Q: What does optB88-vdW//rev-vdW-DF2 give for the reaction Ru(C6H6)(chd)* → Ru(cyclo[CCHCHCHCHCH])(chd)* + H* on Ru(0001) precovered with 3.8 CO per nm² (1.59 nm² cell, chd: 1,3-cyclohexadiene) (remark: this method puts whole depositions too far uphill)?
A: The ΔE_rxn (species adsorbed separately) is -2.20 eV.

Task: estimate the r2SCAN+rVV10 result for the reaction SiH2Cl* → SiH2* + Cl* (decomposition of an adsorbed fragment; the group's Cl moves to a surface Si atom that is three or more bonds from its site, and its Si atom bonds to a surface Si atom that is two bonds from its site) at the two atoms of one dimer (Si-SiH2Cl and Si-Cl) on otherwise clean Si(001)-2×1, with one P atom just under the site (2.36 nm² cell) (remark: not checked against measurements; its electronic state is in doubt).
Answer: reaction energy for forming the product at the most favourable site found -1.08 eV

Task: estimate the ωB97M-V//r2SCAN+rVV10 result for the reaction O-H* + MoOF4 → O-MoOF3* + HF on a-HfO2 (6.7 OH/nm²) (1.19 nm² of surface per supercell) (remark: not checked against measurements; one patch of a glass that a learned potential made).
Answer: adsorbed-product state energy with respect to the isolated reactants -1.34 eV, ΔE_rxn (separated reactants → separated products) -0.72 eV, net reaction energy with reactants and products at infinite separation and the surface annealed -1.50 eV and energy required to desorb the gaseous product 0.62 eV

Q: What does ωB97M-V//r2SCAN+rVV10 give for the reaction ZrCp(NMe2)3 → ZrC11H23N3* (in which the surface's N-Si bond parts; ZrCp(NMe2)3 = (cyclopentadienyl)tris(dimethylamido)zirconium) on a-Si3N4 surface bearing 4.3 NH2 groups and 4.3 NH groups per nm² (1.16 nm² of surface per supercell) (remark: not checked against measurements; its edge-sharing tetrahedra may be unusually reactive; one patch of a glass that a learned potential made; other bonds change too; the slab has a lower form)?
A: The E(adsorbed products) − E(separated reactants), with the surface annealed is -1.59 eV.

Q: What does rev-vdW-DF2//r2SCAN+rVV10 give for the reaction O-Hf(NEtMe)3* + HCOOH → O-Hf(NEtMe)2(O2CH)* + HNEtMe (co-reactant's ligand exchange; following O-H* + Hf(NEtMe)4 → O-Hf(NEtMe)3* + HNEtMe; the grafted Hf is bonded to one O and one OH of the surface) on α-cristobalite SiO2(101) with single silanols (one OH per surface Si) at 4.9 per nm² (slab model with a 1.63 nm² lateral cell) (remark: not checked against measurements; other bonds change too)?
A: The ΔE_rxn from the separated reactants to the separated products is -1.72 eV and the E(adsorbed products) − E(separated reactants), before desorption is -1.58 eV.

Task: estimate the RPBE//rev-vdW-DF2 result for the loss of one H atom from adsorbed CHNH2 to the Mo(110) surface, leaving CHNH* and H* (remark: not checked against measurements).
Answer: ΔE_rxn (species adsorbed separately) -1.03 eV

Q: What does rev-vdW-DF2 give for the reaction Mo(CO)2* → Mo(CO)* + CO* on Si-terminated hexagonal MoSi2(10-11) (remark: this method puts whole depositions too far uphill; the surface itself rearranges)?
A: The ΔE_rxn (species adsorbed separately) is 0.52 eV.

Q: What does RPBE//rev-vdW-DF2 give for the reaction CH2N* → CH2* + N* on Al/Ir-terminated IrAl(110) (remark: not checked against measurements)?
A: The ΔE_rxn (species adsorbed separately) is 0.91 eV.

Task: estimate the rev-vdW-DF2//r2SCAN+rVV10 result for the reaction N-H* + Ru(EtCp)(NC4H4) → N-Ru(EtCp)* + pyrrole (Ru(EtCp)(NC4H4) = (ethylcyclopentadienyl)(pyrrolyl)ruthenium) on AlN(0001) slab in which three of every four top aluminum atoms carry NH2 and the fourth carries NH3 (1.00 nm² of surface per supercell) (remark: not checked against measurements; other bonds change too; the polar slab has an unscreened field).
Answer: adsorbed-product state energy with respect to the isolated reactants 0.78 eV, ΔE_rxn (separated reactants → separated products) 1.30 eV and energy required to desorb the gaseous product 0.51 eV

Q: What does RPBE//rev-vdW-DF2 give for bond scission in CH3C* yielding CH2C* + H* on Si-terminated HfSi(210) (axes chosen so that b < c < a) (remark: not checked against measurements)?
A: The ΔE_rxn (species adsorbed separately) is 0.30 eV.

Q: What does RPBE//rev-vdW-DF2 give for NHNH* dissociation to NHN* + H* over ε-TaN(10-11) with N termination (remark: not checked against measurements)?
A: The ΔE_rxn (species adsorbed separately) is -0.27 eV.

Task: estimate the r2SCAN+rVV10 result for the reaction Si-H + HBr → Si-Br + H2 of one molecule with one Si-H bond in hydrogenated amorphous silicon carbonitride (SiCN:H) with 39% H (modelled as Si36N22C28H54) (at one 1.5 Å bond picked for a low transition state, with the attacked Si bonded to 1 H, 1 N and 2 C, and the leaving H to 1 Si) (remark: this method missed its lab check on reaction energies; the glass is a bond-switching model).
Answer: reaction energy ΔE (from the isolated molecule and bare glass, byproduct released as gas, negative if favorable) -1.08 eV

Q: What does RPBE//r2SCAN+rVV10 give for the reaction Br* + H* → HBr(g) (recombinative desorption) at neighbouring atoms of two dimers in one row (Ge-Br and Ge-H) on otherwise H-passivated Ge(001)-2×1 surface (slab model with a 2.56 nm² lateral cell) (remark: not checked against measurements)?
A: The ΔE_rxn (separated products) is 1.81 eV.

Q: What does optB88-vdW//rev-vdW-DF2 give for the reaction Ir(Cp)* → Ir(cyclo[CCHCHCHCH])* + H* on Si-terminated IrSi(011) (axes b < a < c) (remark: this method puts whole depositions too far uphill)?
A: The ΔE_rxn (species adsorbed separately) is 0.52 eV.

Q: What does RPBE//r2SCAN+rVV10 give for the reaction Ga(CH3)3(g) → Ga(CH3)2* + CH3* (dissociative adsorption; Ga(CH3)2 goes to the As atom and CH3 to the Al atom) at two bonded surface atoms (bare Al and bare As) on clean AlAs(110) (1.36 nm² cell) (remark: not checked against measurements)?
A: The reaction energy with the separated reactants as the zero of energy, to the product is -0.42 eV.

Task: estimate the rev-vdW-DF2 result for the conversion of adsorbed cyclo[CCCHCHCH] into adsorbed CHCHCHCC on the Si-terminated (011) face of PtSi (axis order b < a < c) (remark: not checked against measurements; the surface itself rearranges).
Answer: ΔE_rxn (species adsorbed separately) 0.79 eV

Q: What does PBE0-D3(BJ) on r2SCAN+rVV10 geometries give for the reaction Si-H + HCl → Si-Cl + H2 of one molecule with one Si-H bond in amorphous hydrogenated silicon carbide (a-SiC:H) containing 42 at.% hydrogen (Si40C44H60 model) (for a single 1.48 Å bond judged typical, the attacked silicon binding hydrogen at 1.48 Å and three carbon atoms at 1.85, 1.87 and 1.89 Å, the leaving hydrogen binding 1 Si) (remark: the same calculation in r2SCAN+rVV10 missed its lab check on reaction energies; the glass is a bond-switching model)?
A: The reaction energy ΔE (from the isolated molecule and bare glass, byproduct released as gas, negative if favorable) is -0.54 eV.

Q: What does RPBE//rev-vdW-DF2 give for the reaction cyclo[CH(SiH3)CHCHCHCH]* → cyclo[CH(SiH2)CHCHCHCH]* + H* on Si/Ti-terminated C54-TiSi2(131) (axes a < b < c) (remark: not checked against measurements; an adsorbate has partly split)?
A: The ΔE_rxn (species adsorbed separately) is -0.07 eV.

Task: estimate the rev-vdW-DF2 result for the elementary step CCO* + * → CO* + C* on Co(0001) (remark: not checked against measurements).
Answer: ΔE_rxn (species adsorbed separately) -0.18 eV

Q: What does rev-vdW-DF2 give for the reaction SiN* → N* + Si* on Al/Sc-terminated Al3Sc(111) (remark: not checked against measurements)?
A: The ΔE_rxn (species adsorbed separately) is -0.17 eV.

Task: estimate the rev-vdW-DF2 result for the reaction CpH* → (Cp)* + H* on Ir(111) (remark: not checked against measurements).
Answer: ΔE_rxn (species adsorbed separately) -0.36 eV

Q: What does rev-vdW-DF2 give for *Mo(NH2)Cl2 → *MoCl2 + *NH2 on β-Mo2N(001) (Mo/N-terminated) (remark: this method puts whole depositions too far uphill)?
A: The ΔE_rxn (species adsorbed separately) is 0.16 eV.

Q: What does r2SCAN+rVV10//rev-vdW-DF2 give for the loss of one O atom from adsorbed CCHCHC(C)O to the Rh(211) surface, leaving CCHCHCC* and O* (remark: not checked against measurements; the slab's lower magnetic state isn't used)?
A: The ΔE_rxn (species adsorbed separately) is 0.14 eV.

Q: What does r2SCAN on r2SCAN+rVV10 geometries give for the reaction Al-O + NH3 → Al-NH2 + H-O of one molecule with one Al-O bond in amorphous HfAl2O5 (at one 1.83 Å bond picked for a low transition state and for a low product, with the attacked Al bonded to 4 O, and the leaving O to 2 Al and 1 Hf at angles of 109° and 132° to the bond) (remark: the same calculation in r2SCAN+rVV10 missed its lab check on reaction energies; a learned potential made the glass; other bonds change too; the search is unsure in glasses with a metal)?
A: The E(product) − E(empty glass) − E(free molecule) is 0.21 eV.

Task: estimate the r2SCAN+rVV10 result for the reaction Ga(CH3)3(g) → Ga(CH3)2* + CH3* (dissociative adsorption; Ga(CH3)2 goes to the N atom and CH3 to the Ga atom) at two bonded surface atoms (bare Ga and bare N) on clean GaN(11-20) (1.14 nm² cell) (remark: not checked against measurements).
Answer: reaction energy with the separated reactants as the zero of energy, to the product -2.10 eV

Task: estimate the HSE06-D3(BJ)//r2SCAN+rVV10 result for the reaction H* + H* → H2(g) (recombinative desorption) at neighbouring atoms of two dimers in one row (Si-H and Si-H) on otherwise clean Si(001)-2×1, with one Ge atom just under the site (2.36 nm² cell) (remark: not checked against measurements; a bare dimer is flat rather than buckled in some state).
Answer: ΔE_rxn (separated products) 1.87 eV and energy of reaction to the adsorbed products (desorption not included) 2.11 eV

Q: What does rev-vdW-DF2 give for decomposition of adsorbed Al(CH2CHCH2)(C2H5)2 to adsorbed Al(C2H5)2 and adsorbed CH2CHCH2 on Al/Ni-terminated NiAl(110) (remark: this method puts whole depositions too far uphill)?
A: The ΔE_rxn (species adsorbed separately) is -0.17 eV.

Task: estimate the rev-vdW-DF2//r2SCAN+rVV10 result for the reaction Hf(NO3)4 → Hf(NO3)3* + NO3* on Cu2O(100) with 5.6 bridging OH per nm² (a model of copper's native oxide) (1.43 nm² cell) (remark: not checked against measurements).
Answer: E(adsorbed products) − E(separated reactants), with the surface annealed -1.22 eV

Task: estimate the rev-vdW-DF2//r2SCAN+rVV10 result for the reaction Ru(tmm)(CO)3 → Ru(tmm)(CO)2* + CO* (Ru(tmm)(CO)3 = tricarbonyl(trimethylenemethane)ruthenium) at a full inhibitor layer of pyrrole (bound by pyrrole → C4H4N* + ½ H2; 3.9 per nm²) on pristine TiN(100) (1.78 nm² of surface per supercell) (remark: not checked against measurements; the inhibitors move aside, over an unknown barrier).
Answer: adsorbed-product state energy with respect to the isolated reactants 0.79 eV

Task: estimate the rev-vdW-DF2 result for the reaction Hf(NH)I* → Hf(NH)* + I* on Hf/N-terminated HfN(100) (remark: this method puts whole depositions too far uphill; the program warned about an electronic state).
Answer: ΔE_rxn (species adsorbed separately) 0.74 eV

Task: estimate the r2SCAN+rVV10//rev-vdW-DF2 result for the loss of one H atom from adsorbed N(CH3)2 to the Cu(111) surface, leaving CH3NCH2* and H* (remark: not checked against measurements).
Answer: ΔE_rxn (species adsorbed separately) 0.20 eV

Task: estimate the RPBE//rev-vdW-DF2 result for the decomposition of the HCl adsorbate to Cl and H adatoms on mixed Co/Si-terminated CoSi2(110) (remark: not checked against measurements).
Answer: ΔE_rxn (species adsorbed separately) -0.92 eV